Simulation summary

Formula; Symmetry; System; Theory; Remark; Result
tetragonal MnFeNi₁₄; P4/mmm, No. 123; -; DFT (r2SCAN); -; "D(E) averaged from about 0.4 eV below to about 0.4 eV above EF 0.933 states/eV per atom; near-EF spin polarization -68.23 %; largest on-site spin moment 3.596 μB"
monoclinic V₃Mo₃B₄; C2, No. 5; Ti(V) (6-fold site), 1 out of 9; r²SCAN+rVV10; -; D(E) averaged from about 0.4 eV below to about 0.4 eV above EF 0.398 states/eV per atom
monoclinic Ba₂Ir₂BSn₂; C2/m, No. 12; Ni(Ir), 1 out of 8; DFT (r2SCAN); -; D(E) averaged from about 0.4 eV below to about 0.4 eV above EF 0.420 states/eV per atom
tetragonal MnCo₂Al; P4/mmm, No. 123; -; r²SCAN+rVV10; -; "D(E) averaged from about 0.4 eV below to about 0.4 eV above EF 0.645 states/eV per atom; near-EF spin polarization 24.19 %; largest on-site spin moment 3.028 μB"
NbW3; Fm-3m; neutral Nb-on-W antisite (next to 4 Nb and 4 W), 32-atom cell; rev-vdW-DF2; -; D(E) averaged from about 0.4 eV below to about 0.4 eV above EF 0.444 states/eV per atom
tetragonal Hf₃Te₂; I4/mmm, No. 139; Ti(Hf) (10-fold site), with 16.7% titanium; rVV10; -; D(E) averaged from about 0.4 eV below to about 0.4 eV above EF 0.720 states/eV per atom
orthorhombic LaCu₂Sb₂; Cmme, No. 67; P(Sb) (5-fold site), 1 out of 12; hybrid DFT (HSE06); -; D(E) averaged from about 0.4 eV below to about 0.4 eV above EF 0.223 states/eV per atom
cubic Ta₆AlGe; Pm3̄, No. 200; Cᵢ⁰, 32-atom supercell; OFR2; -; D(E) averaged from about 0.4 eV below to about 0.4 eV above EF 0.899 states/eV per atom
cubic RuO₂; Pa3̄, No. 205; Pd(Ru), 1 out of 8; r²SCAN+SOC; -; D(E) averaged from about 0.4 eV below to about 0.4 eV above EF 0.478 states/eV per atom
cubic Cu₆BiO₈; Fm3̄m, No. 225; V(Cu)⁰, 30-atom supercell; DFT (r2SCAN); -; D(E) averaged from about 0.4 eV below to about 0.4 eV above EF 0.520 states/eV per atom
V3Mo8; C2/m; Nb substituting for V (site 2 of 2), 1 in 9; DFT (LDA); -; D(E) averaged from about 0.4 eV below to about 0.4 eV above EF 0.584 states/eV per atom
orthorhombic SrCuO₂; -; Co(Cu), 1 out of 8; DFT-PBEsol; doubtful; "D(E) averaged from about 0.4 eV below to about 0.4 eV above EF 0.267 states/eV per atom; near-EF spin polarization -41.54 %; M_tot per cell 1.991 μB"
tetragonal Y₂BiO₂; I4/mmm, No. 139; Ta(Bi), 1 out of 5; rVV10; -; D(E) averaged from about 0.4 eV below to about 0.4 eV above EF 0.377 states/eV per atom
monoclinic Sn₅Se₇; C2/m, No. 12; Bi(Sn) (site 3 of 3), with 20% bismuth; mBEEF; -; D(E) averaged from about 0.4 eV below to about 0.4 eV above EF 0.294 states/eV per atom
Ta2Nb2W5; Immm; -; optB88-vdW; -; D(E) averaged from about 0.4 eV below to about 0.4 eV above EF 0.643 states/eV per atom
CuZnBi; -; sheet; DFT (r2SCAN); doubtful; D(E) averaged from about 0.4 eV below to about 0.4 eV above EF 0.244 states/eV per atom
monoclinic La₃Au₃AlGa₅; Cm, No. 8; -; EV93; -; D(E) averaged from about 0.4 eV below to about 0.4 eV above EF 0.479 states/eV per atom
tetragonal ordered BaIn₀.₅Ga₃.₅; P4̄m2, No. 115; V(Ba)⁰, 30-atom supercell; BLYP; -; D(E) averaged from about 0.4 eV below to about 0.4 eV above EF 0.320 states/eV per atom
Mg9In2Al; P4/mmm; neutral Mg vacancy (site 1 of 4), 48-atom cell; hybrid DFT (HSE06); -; D(E) averaged from about 0.4 eV below to about 0.4 eV above EF 0.364 states/eV per atom
tetragonal Ca₂Au₁₀AlGa; P4̄m2, No. 115; -; revTPSS; -; D(E) averaged from about 0.4 eV below to about 0.4 eV above EF 0.348 states/eV per atom
tetragonal Fe₁₃Co₃; P4/mmm, No. 123; Fe(Co)⁰ (site 1 of 3), 32-atom supercell; DFT (r2SCAN); -; "D(E) averaged from about 0.4 eV below to about 0.4 eV above EF 0.568 states/eV per atom; near-EF spin polarization -50.68 %; M_tot per cell 80.42 μB; largest on-site spin moment 2.856 μB"
monoclinic Zr₈N₂O; C2/m, No. 12; V(N)⁰, 33-atom supercell; r²SCAN+SOC; -; D(E) averaged from about 0.4 eV below to about 0.4 eV above EF 0.648 states/eV per atom
hexagonal Ba₄Rh₂AuZn; P6̄m2, No. 187; V(Zn)⁰, 32-atom supercell; hybrid DFT (HSE06); -; D(E) averaged from about 0.4 eV below to about 0.4 eV above EF 0.583 states/eV per atom
rhombohedral Mn₃FeSi₄; R3, No. 146; V(Fe)⁰, 32-atom supercell; DFT-PBEsol; -; "D(E) averaged from about 0.4 eV below to about 0.4 eV above EF 0.817 states/eV per atom; near-EF spin polarization -17.76 %; M_tot per cell 10.88 μB; largest on-site spin moment 0.936 μB"
Ta₂Te₃; -; S(Te) (site 1 of 3) in a sheet, 1 out of 18; TM; -; D(E) averaged from about 0.4 eV below to about 0.4 eV above EF 0.357 states/eV per atom
Zr4Si5Ge3; Cm; -; DFT (r2SCAN); -; "D(E) averaged from about 0.4 eV below to about 0.4 eV above EF 0.278 states/eV per atom; G_VRH 92.90 GPa; isotropic Young's modulus in the Voigt–Reuss–Hill (VRH) scheme 223.2 GPa; energy of mixing ΔE_mix (reference states: ZrSi₂ and ZrGe₂, both in space group Cmcm) 15.56 meV atom⁻¹; Poisson's ratio (Voigt–Reuss–Hill average) 0.201; longitudinal sound velocity vl (polycrystalline) 6.555 km/s"
tetragonal Y₂Cu₃Zn₄Al; P4̄m2, No. 115; Cu(Zn)⁰ (site 1 of 3), 40-atom supercell; SOGGA; -; D(E) averaged from about 0.4 eV below to about 0.4 eV above EF 0.550 states/eV per atom
tetragonal BaNiRuGe₂; I4̄m2, No. 119; Ru(Ni)⁰, 25-atom supercell; r²SCAN+rVV10; -; D(E) averaged from about 0.4 eV below to about 0.4 eV above EF 0.384 states/eV per atom
Y6BS5; C2/m; -; hybrid DFT (HSE06); -; D(E) averaged from about 0.4 eV below to about 0.4 eV above EF 0.280 states/eV per atom
trigonal Ta₃Si₅C₈; P3m1, No. 156; Ge(C) (site 3 of 8), with 12.5% germanium; rMGGAC; -; D(E) averaged from about 0.4 eV below to about 0.4 eV above EF 0.289 states/eV per atom
hexagonal Sc₄CuC₂Sb; P6̄m2, No. 187; -; HSE12s; -; D(E) averaged from about 0.4 eV below to about 0.4 eV above EF 0.447 states/eV per atom
orthorhombic Ti₅Pt; Cmmm, No. 65; -; DFT (r2SCAN); -; D(E) averaged from about 0.4 eV below to about 0.4 eV above EF 1.226 states/eV per atom